Computed values

amorphous InGaZnO4 (a-InGaZnO4), O atom (of a hydroxyl; neighbours Ga at 1.98 Å (which has 5 O), In at 2.21 Å (5 O), In at 2.54 Å (6 O); H at 0.975 Å; 0.98 Å from the defect) at interstitial H (charge +1; as a hydroxyl; nearest metals Ga at 2.5 Å, In at 2.7 Å, In at 2.8 Å, Ga at 3.1 Å and In at 3.1 Å); LAK on r2SCAN geometries (remark: such values missed their lab check; a learned potential made the glass); C_Q (e²qQ/h) of ¹⁷O: -6.02 MHz; asymmetry η_Q of the quadrupole coupling tensor: 0.18
amorphous In-Ga-Zn oxide (In:Ga:Zn = 5:1:3), O atom (bonded to 2 In and 1 Ga at 2.00 to 2.09 Å), defect-free, quenched sample 4; HSE06 on r2SCAN geometries (remark: such values missed their lab check; a learned potential made the glass); C_Q (e²qQ/h) of ¹⁷O: 3.28 MHz
a-InGaZnO (In:Ga:Zn = 2:2:1), O atom (of a hydroxyl; neighbours In at 2.12 Å (which has 6 O), In at 2.25 Å (4 O), In at 2.43 Å (6 O); H at 0.969 Å; 0.97 Å from the defect) at interstitial H (charge -1; as a hydroxyl; nearest metals Ga at 2.7 Å, In at 2.7 Å, In at 2.8 Å, In at 2.9 Å and In at 3.1 Å); DFT (r2SCAN) (remark: such values missed their lab check; a learned potential made the glass; metals trap two of the electrons, and in HSE06 such forms are almost never as stable as charge +1); C_Q (e²qQ/h) of ¹⁷O: -6.16 MHz; asymmetry η_Q of the quadrupole coupling tensor: 0.32
amorphous In-Ga-Zn oxide (In:Ga:Zn = 4:2:3), O atom (bonded to 2 In and 2 Zn; 2.66 Å from the defect) at interstitial H (charge -1; as H on metal; nearest metals In at 1.9 Å, In at 1.9 Å, Ga at 2.8 Å, Ga at 2.9 Å and In at 3.2 Å); DFT (r2SCAN) (remark: such values missed their lab check; a learned potential made the glass; usually not the lowest form at this charge); C_Q (e²qQ/h) of ¹⁷O: 2.59 MHz; asymmetry η_Q of the quadrupole coupling tensor: 0.18
a-InGaZnO (In:Ga:Zn = 3:1:1), O atom (bonded to 2 In, 1 Ga and 1 Zn; 3.83 Å from the defect) at interstitial H (charge -1; as a hydroxyl; nearest metals In at 2.5 Å, Zn at 2.7 Å, In at 2.7 Å, In at 2.8 Å and Zn at 3.1 Å); HSE06 on r2SCAN geometries (remark: such values missed their lab check; a learned potential made the glass; it may ionize in a larger cell; metals trap two of the electrons, and in HSE06 such forms are almost never as stable as charge +1); C_Q (e²qQ/h) of ¹⁷O: -2.22 MHz
amorphous In-Ga-Zn oxide (In:Ga:Zn = 3:1:2), O atom (bonded to 4 In; 2.29 Å from the defect) at an O vacancy (charge +2; the missing O was bonded to 3 In and 1 Zn; nearest metals Zn at 1.9 Å, In at 2.3 Å, In at 2.4 Å, In at 2.6 Å and In at 3.4 Å); HSE06 on r2SCAN geometries (remark: such values missed their lab check; a learned potential made the glass; includes a lasting rearrangement of the glass); C_Q (e²qQ/h) of ¹⁷O: 0.97 MHz
amorphous In2O3 (a-In2O3), O atom (bonded to 4 In at 2.10 to 2.37 Å), defect-free, melt-quenched sample 3; HSE06 on r2SCAN geometries (remark: such values missed their lab check; a learned potential made the glass); C_Q (e²qQ/h) of ¹⁷O: -3.21 MHz
a-InGaZnO (In:Ga:Zn = 2:1:2), O atom (bonded to 3 In; 3.25 Å from the defect) at an O vacancy (charge 0; the missing O was bonded to 2 In, 1 Ga and 1 Zn; nearest metals Zn at 1.5 Å, In at 1.9 Å, Ga at 2.5 Å, In at 2.6 Å and Zn at 3.1 Å); DFT (r2SCAN) (remark: such values missed their lab check; a learned potential made the glass); C_Q (e²qQ/h) of ¹⁷O: 5.07 MHz; asymmetry η_Q of the quadrupole coupling tensor: 0.18
amorphous Ga2O3 (a-Ga2O3), O atom (bonded to 3 Ga; 3.21 Å from the defect) at interstitial H (charge -1; as a hydroxyl; nearest metals Ga at 2.5 Å, Ga at 2.5 Å, Ga at 2.8 Å, Ga at 3.0 Å and Ga at 3.0 Å); HSE06 on r2SCAN geometries (remark: such values missed their lab check; a learned potential made the glass; metals trap two of the electrons, and in HSE06 such forms are almost never as stable as charge +1; includes a lasting rearrangement of the glass); C_Q (e²qQ/h) of ¹⁷O: 6.65 MHz
a-InGaZnO (In:Ga:Zn = 4:1:1), O atom (bonded to 3 In; 3.25 Å from the defect) at an O vacancy (charge +2; the missing O was bonded to 1 In, 1 Ga and 2 Zn; nearest metals In at 2.3 Å, Zn at 2.4 Å, Zn at 2.5 Å, Ga at 3.1 Å and Zn at 3.2 Å); HSE06 on r2SCAN geometries (remark: such values missed their lab check; a learned potential made the glass; includes a lasting rearrangement of the glass); C_Q (e²qQ/h) of ¹⁷O: 5.95 MHz
amorphous In-Ga-Zn oxide (In:Ga:Zn = 2:1:3), O atom (bonded to 1 Ga and 3 Zn; 3.37 Å from the defect) at interstitial H (charge +1; as a hydroxyl; nearest metals Zn at 2.5 Å, Zn at 2.5 Å, In at 2.7 Å, Zn at 2.7 Å and In at 3.0 Å); DFT (r2SCAN) (remark: such values missed their lab check; a learned potential made the glass; the sign means little, as η is near 1); C_Q (e²qQ/h) of ¹⁷O: -2.10 MHz; asymmetry η_Q of the quadrupole coupling tensor: 0.97
amorphous oxide of In and Ga in the atomic ratio 1:1, O atom (bonded to 4 In at 2.11 to 2.22 Å), defect-free, melt-quenched sample 3; DFT (r2SCAN) (remark: such values missed their lab check; a learned potential made the glass); C_Q (e²qQ/h) of ¹⁷O: 2.46 MHz; asymmetry η_Q of the quadrupole coupling tensor: 0.38
amorphous oxide of In and Zn in the atomic ratio 2:1, O atom (bonded to 2 In and 1 Zn; to 2 In and 2 Zn without the defect; 2.07 Å from the defect) at interstitial H (charge +1; as a hydroxyl; nearest metals In at 2.6 Å, In at 2.6 Å, Zn at 2.7 Å, Zn at 2.8 Å and Zn at 3.0 Å); DFT (r2SCAN) (remark: such values missed their lab check; a learned potential made the glass; includes a lasting rearrangement of the glass); C_Q (e²qQ/h) of ¹⁷O: 3.08 MHz; asymmetry η_Q of the quadrupole coupling tensor: 0.80
a-InGaZnO (In:Ga:Zn = 2:1:1), O atom (bonded to 2 In, 1 Ga and 1 Zn; 3.82 Å from the defect) at interstitial H (charge -1; as a hydroxyl; nearest metals Zn at 2.1 Å, Zn at 2.3 Å, Ga at 2.3 Å, In at 2.7 Å and In at 3.0 Å); HSE06 on r2SCAN geometries (remark: such values missed their lab check; a learned potential made the glass; it may ionize in a larger cell; metals trap two of the electrons, and in HSE06 such forms are almost never as stable as charge +1); C_Q (e²qQ/h) of ¹⁷O: 3.52 MHz
a-InGaZnO (In:Ga:Zn = 1:2:1), O atom (bonded to 2 Ga and 1 Zn; 3.64 Å from the defect) at interstitial H (charge -1; as H on metal; nearest metals Zn at 1.5 Å, Ga at 2.1 Å, In at 3.3 Å, Zn at 3.4 Å and Ga at 3.5 Å); HSE06 on r2SCAN geometries (remark: such values missed their lab check; a learned potential made the glass; usually not the lowest form at this charge; includes a lasting rearrangement of the glass); C_Q (e²qQ/h) of ¹⁷O: 6.04 MHz
amorphous oxide of In and Zn in the atomic ratio 1:3, O atom (bonded to 1 In and 3 Zn; 2.84 Å from the defect) at interstitial H (charge -1; as H on metal; nearest metals Zn at 1.6 Å, Zn at 1.8 Å, In at 2.2 Å, Zn at 2.6 Å and Zn at 3.4 Å); LAK on r2SCAN geometries (remark: such values missed their lab check; a learned potential made the glass; usually not the lowest form at this charge; includes a lasting rearrangement of the glass); C_Q (e²qQ/h) of ¹⁷O: -3.56 MHz
amorphous oxide of In and Zn in the atomic ratio 1:1, O atom (bonded to 1 In and 3 Zn; 2.59 Å from the defect) at an O vacancy (charge 0; the missing O was bonded to 1 In and 3 Zn; nearest metals In at 1.5 Å, Zn at 1.7 Å, Zn at 2.4 Å, Zn at 2.4 Å and In at 3.4 Å); DFT (r2SCAN) (remark: such values missed their lab check; a learned potential made the glass); C_Q (e²qQ/h) of ¹⁷O: -3.68 MHz; asymmetry η_Q of the quadrupole coupling tensor: 0.33